| crystal | case | method | remark | initial-state Ga 1s binding energy relative to the average for gallium in the defect-free film [eV] | Ga 1s binding energy shift without final-state effects, relative to the same atom in the absence of the defect [eV] |
|---|---|---|---|---|---|
| amorphous indium gallium oxide with an atomic In:Ga ratio of 1:2 | Ga atom (bonded to 4 O; 2.45 Å from the defect) at interstitial H (charge -1; as a hydroxyl; nearest metals Ga at 2.3 Å, Ga at 2.5 Å, Ga at 2.5 Å, Ga at 2.6 Å and In at 3.0 Å) | r2SCAN meta-GGA | not checked against measurements; a learned potential made the glass; metals trap two of the electrons, and in HSE06 such forms are almost never as stable as charge +1; includes a lasting rearrangement of the glass; without the cell's charged background, about 0.2 eV higher per unit of positive charge; with the core hole its sign may differ | -0.20 | 0.22 |
| amorphous gallium zinc oxide with an atomic Ga:Zn ratio of 1:1 | Ga atom (bonded to 4 O; 3.54 Å from the defect) at an O vacancy holding one H (charge -1; as H on metal; the missing O was bonded to 2 Ga and 1 Zn; nearest metals Zn at 1.7 Å, Ga at 1.7 Å, Ga at 2.1 Å, Zn at 3.4 Å and Ga at 3.5 Å) | r2SCAN meta-GGA | not checked against measurements; a learned potential made the glass; metals trap two of the electrons; without the cell's charged background, about 0.2 eV higher per unit of positive charge; with the core hole its sign may differ | 0.03 | -0.03 |
| amorphous gallium zinc oxide with an atomic Ga:Zn ratio of 1:2 | Ga atom (bonded to 4 O; 3.70 Å from the defect) at an O vacancy with one H 2.4 Å away (charge -1; as H on metal; the missing O was bonded to 1 Ga and 3 Zn; the metals nearest to the vacant site are Zn at 1.6 Å, Ga at 1.8 Å, Zn at 2.0 Å, Zn at 2.5 Å and Zn at 3.5 Å) | r2SCAN meta-GGA | not checked against measurements; a learned potential made the glass; metals trap two of the electrons, and in HSE06 such forms are almost never as stable as charge +1; without the cell's charged background, about 0.2 eV higher per unit of positive charge; with the core hole its sign may differ | 0.02 | -0.09 |
| amorphous gallium zinc oxide with an atomic Ga:Zn ratio of 5:1 | Ga atom (bonded to 4 O; 2.35 Å from the defect) at an O vacancy holding two H (charge +2; as one H on metal and a hydroxyl; the missing O was bonded to 3 Ga; nearest metals Ga at 1.8 Å, Ga at 1.8 Å, Ga at 2.5 Å, Ga at 3.3 Å and Ga at 3.4 Å) | r2SCAN meta-GGA | not checked against measurements; a learned potential made the glass; without the cell's charged background, about 0.2 eV higher per unit of positive charge; with the core hole its sign may differ | -0.23 | 0.57 |
| amorphous Ga2O3 | Ga atom (bonded to 5 O; to 4 O without the defect; 3.76 Å from the defect) at an O vacancy (charge 0; the missing O was bonded to 3 Ga; nearest metals Ga at 1.4 Å, Ga at 1.7 Å, Ga at 2.3 Å, Ga at 3.0 Å and Ga at 3.6 Å) | r2SCAN meta-GGA | not checked against measurements; a learned potential made the glass; with the core hole its sign may differ | 0.08 | 0.17 |
| amorphous gallium zinc oxide with an atomic Ga:Zn ratio of 2:1 | Ga atom (bonded to 4 O; 3.57 Å from the defect) at an O vacancy (charge +2; the missing O was bonded to 2 Ga and 1 Zn; nearest metals Ga at 1.9 Å, Ga at 2.2 Å, Zn at 2.5 Å, Ga at 3.4 Å and Ga at 3.5 Å) | r2SCAN meta-GGA | not checked against measurements; a learned potential made the glass; without the cell's charged background, about 0.2 eV higher per unit of positive charge; with the core hole its sign may differ | -0.58 | -0.23 |
| amorphous oxide with a metal composition of In:Ga:Zn = 2:3:1 | Ga atom (bonded to 4 O; to 5 O without the defect; 3.89 Å from the defect) at an O vacancy holding two H (charge 0; as two H on metals; the missing O was bonded to 2 In and 2 Ga; nearest metals Ga at 2.2 Å, In at 2.3 Å, In at 2.4 Å, Ga at 2.5 Å and In at 3.4 Å) | r2SCAN meta-GGA | not checked against measurements; a learned potential made the glass; with the core hole its sign may differ | 0.31 | 0.03 |
| amorphous oxide with a metal composition of In:Ga:Zn = 1:4:1 | Ga atom (bonded to 4 O; 3.29 Å from the defect) at an O vacancy (charge +2; the missing O was bonded to 3 Ga; nearest metals Ga at 2.4 Å, Ga at 2.7 Å, Ga at 2.9 Å, Ga at 3.3 Å and Ga at 3.5 Å) | r2SCAN meta-GGA | not checked against measurements; a learned potential made the glass; without the cell's charged background, about 0.2 eV higher per unit of positive charge; with the core hole its sign may differ | -0.10 | 0.02 |
| amorphous In-Ga oxide (In:Ga = 2:1) | Ga atom (with a share of the trapped electrons; neighbours O at 1.87, 1.92 and 1.92 Å; nearest metal In at 2.72 Å; 1.68 Å from the defect) at an O vacancy (charge 0; the missing O was bonded to 2 In and 1 Ga; nearest metals Ga at 1.7 Å, In at 1.9 Å, In at 2.4 Å, In at 3.0 Å and Ga at 3.1 Å) | r2SCAN meta-GGA | not checked against measurements; a learned potential made the glass; with the core hole its sign may differ | 0.14 | 0.10 |
| amorphous oxide with a metal composition of In:Ga:Zn = 1:3:2 | Ga atom (neighbours O at 1.78, 1.82, 1.87 and 1.95 Å; nearest metal Ga at 2.75 Å; 2.37 Å from the defect) at an O vacancy (charge +2; the missing O was bonded to 1 In and 2 Ga; nearest metals Ga at 2.4 Å, In at 2.5 Å, Ga at 2.5 Å, Zn at 2.9 Å and Zn at 3.3 Å) | r2SCAN meta-GGA | not checked against measurements; a learned potential made the glass; without the cell's charged background, about 0.2 eV higher per unit of positive charge; with the core hole its sign may differ | 0.40 | 0.54 |
| amorphous In-Ga-Zn oxide (In:Ga:Zn = 3:2:1) | Ga atom (bonded to 4 O; 3.40 Å from the defect) at interstitial H (charge -1; as H on metal; nearest metals Ga at 1.6 Å, Zn at 1.8 Å, Ga at 2.9 Å, Ga at 3.2 Å and In at 3.4 Å) | r2SCAN meta-GGA | not checked against measurements; a learned potential made the glass; usually not the lowest form at this charge; without the cell's charged background, about 0.2 eV higher per unit of positive charge; with the core hole its sign may differ | -0.16 | -0.07 |
| amorphous indium gallium oxide with an atomic In:Ga ratio of 1:1 | Ga atom (neighbours O at 1.85, 1.86, 1.86, 2.04 and 2.15 Å; nearest metal Ga at 2.94 Å; 2.53 Å from the defect) at interstitial H (charge +1; as a hydroxyl; nearest metals Ga at 2.5 Å, In at 2.6 Å, In at 2.9 Å, Ga at 3.1 Å and Ga at 3.2 Å) | r2SCAN meta-GGA | not checked against measurements; a learned potential made the glass; without the cell's charged background, about 0.2 eV higher per unit of positive charge; with the core hole its sign may differ | -0.02 | 0.39 |